Simulation summary

| Crystal | Case | Theory | Remark | Result |
|---|---|---|---|---|
| Al + Ni system (two neutral atoms in free space) | lowest state identified, spin-unrestricted SCF | scalar-relativistic r²SCAN | spin-contaminated, so the true ground state's may differ | net unpaired electron count at an internuclear distance of 0.9 Å 1 |
| O + Si system (two neutral atoms in free space) | lowest state identified, spin-unrestricted SCF | scalar-relativistic Hartree-Fock | unlike r2SCAN's | net unpaired electron count at an internuclear distance of 0.8 Å 2 |
| Se + Ag system (two neutral atoms in free space) | lowest state identified, spin-unrestricted SCF | scalar-relativistic r²SCAN | spin-contaminated, so the true ground state's may differ | net unpaired electron count at an internuclear distance of 0.35 Å 1 |
| Mo + Cd system (two neutral atoms in free space) | lowest state identified, spin-unrestricted SCF | scalar-relativistic MP2 | unlike r2SCAN's | net unpaired electron count at an internuclear distance of 1.4 Å 2; net unpaired electron count at an internuclear distance of 1.5 Å 2 |